compound, symmetry, functional, remark, result
Pb3Si3N8, "R3, no. 146", PBE+D3, doubtful: the gap is so narrow that the bands may be inverted, directionally averaged hole effective mass (harmonic mean) 1.472 mₑ
CuLiHBr, "R3m, no. 160", PBE, -, elastic stiffness coefficient c33 51.19 GPa; elastic stiffness coefficient c44 6.50 GPa